| crystal | symmetry | case | functional | remark | result |
|---|---|---|---|---|---|
| GaAu2Mn | Fm-3m, cubic | (110)-oriented surface, film thickness 4.5 Å | PBEsol+DMFT | - | largest lasting moment of a d shell in the paramagnet 4.019 μB; largest instantaneous moment of a d shell 4.086 μB |
| Cr3Si | Pm-3n, cubic | - | PBEsol+DMFT | - | largest lasting moment of a d shell in the paramagnet 0.161 μB; largest instantaneous moment of a d shell 1.919 μB |
| CsCrTe2 | R-3m | neutral Te-on-Cr antisite, 28-atom cell | PBEsol+DMFT | - | largest lasting moment of a d shell in the paramagnet 3.541 μB; largest instantaneous moment of a d shell 3.720 μB |
| PdNi2Co4Fe | Pm, monoclinic | - | PBEsol+DMFT | - | largest lasting moment of a d shell in the paramagnet 2.341 μB; largest instantaneous moment of a d shell 2.656 μB |
| Mn3Zr3Ge2Si | - | thin (10-10)-oriented layer, thickness: approx. 11 Å, indexing: ordered cell, substitution: Ga for outermost Ge | PBEsol+DMFT | - | largest lasting moment of a d shell in the paramagnet 2.718 μB; largest instantaneous moment of a d shell 3.117 μB |
| CoPt4Ni2Cu | P4mm | Mn substituting for Ni (site 2 of 2), 12.5% Mn | PBEsol+DMFT | - | largest lasting moment of a d shell in the paramagnet 3.434 μB; largest instantaneous moment of a d shell 3.606 μB |
| MoFe2Al | Fm-3m | (110) surface, 4.1 Å film | PBEsol+DMFT | not the ground state | largest lasting moment of a d shell in the paramagnet 0.577 μB; largest instantaneous moment of a d shell 1.889 μB; mass enhancement of the quasiparticles 1.640 |
| HfSe3 | P2_1/m, monoclinic | substitutional Cr impurity at the Hf site (Cr_{Hf}), 1 in every 8 substituted | PBEsol+DMFT | - | largest lasting moment of a d shell in the paramagnet 2.589 μB; largest instantaneous moment of a d shell 2.964 μB |
| NiRuSi | Pnma, orthorhombic | - | PBEsol+DMFT | - | largest lasting moment of a d shell in the paramagnet 0.171 μB; largest instantaneous moment of a d shell 1.469 μB; mass enhancement of the quasiparticles 1.272 |
| PdCo3 | Pm-3m, cubic | (111)-oriented surface, film thickness 8.3 Å | PBEsol+DMFT | - | largest lasting moment of a d shell in the paramagnet 1.598 μB; largest instantaneous moment of a d shell 1.874 μB; mass enhancement of the quasiparticles 4.924 |
| Co9WVTi | R3m, rhombohedral | - | PBEsol+DMFT | - | largest lasting moment of a d shell in the paramagnet 0.242 μB; largest instantaneous moment of a d shell 1.861 μB; mass enhancement of the quasiparticles 1.498 |
| NiPd2Co5 | R3m, rhombohedral | substitutional Al impurity at the Co site (Al_{Co}) (site 2 of 5), x_Al = 20% | PBEsol+DMFT | - | largest lasting moment of a d shell in the paramagnet 1.276 μB; largest instantaneous moment of a d shell 1.784 μB |
| GdMn2Si2 | I4/mmm | (100) surface, 3.9 Å film | PBEsol+DMFT | - | largest lasting moment of a d shell in the paramagnet 2.917 μB; largest instantaneous moment of a d shell 3.205 μB |
| ZnCoZrSc | F-43m, cubic | substitutional Hf impurity at the Zr site (Hf_{Zr}), x_Hf = 25% | PBEsol+DMFT | - | largest lasting moment of a d shell in the paramagnet 0.413 μB; largest instantaneous moment of a d shell 1.524 μB |
| D019 GaFe3 | - | - | PBEsol+DMFT | - | largest lasting moment of a d shell in the paramagnet 1.671 μB; largest instantaneous moment of a d shell 2.289 μB |
| MoW3Ta3 | Cm, monoclinic | - | PBEsol+DMFT | - | largest lasting moment of a d shell in the paramagnet 0.000 μB; largest instantaneous moment of a d shell 1.736 μB |
| GaCrMgS4 | Imma, orthorhombic | - | PBEsol+DMFT | - | largest lasting moment of a d shell in the paramagnet 3.167 μB; largest instantaneous moment of a d shell 3.369 μB |
| Cr2HgO4 | I4_1/amd, tetragonal | neutral Hg vacancy defect (Vac_{Hg}), 28 atoms per supercell | PBEsol+DMFT | - | largest lasting moment of a d shell in the paramagnet 2.931 μB; largest instantaneous moment of a d shell 3.074 μB |
| FeTaB4 | P6/mmm, hexagonal | (11-20)-oriented surface, film thickness 7.7 Å | PBEsol+DMFT | - | largest lasting moment of a d shell in the paramagnet 0.866 μB; largest instantaneous moment of a d shell 1.852 μB; mass enhancement of the quasiparticles 1.769 |
| AlCo4Nb | F-43m, cubic | - | PBEsol+DMFT | - | largest lasting moment of a d shell in the paramagnet 0.292 μB; largest instantaneous moment of a d shell 1.752 μB |
| HfCrAlC | P-6m2 | - | PBEsol+DMFT | - | largest lasting moment of a d shell in the paramagnet 1.011 μB; largest instantaneous moment of a d shell 2.196 μB |
| MnLiPO5 | P-1, triclinic | - | PBEsol+DMFT | - | largest lasting moment of a d shell in the paramagnet 2.893 μB; largest instantaneous moment of a d shell 3.092 μB |
| NiPt4 | I4/m, tetragonal | neutral Ni vacancy defect (Vac_{Ni}), 30 atoms per supercell | PBEsol+DMFT | - | largest lasting moment of a d shell in the paramagnet 0.402 μB; largest instantaneous moment of a d shell 1.051 μB |
| Ca2RuH6 | Fm-3m | - | PBEsol+DMFT | - | largest lasting moment of a d shell in the paramagnet 0.000 μB; largest instantaneous moment of a d shell 1.194 μB |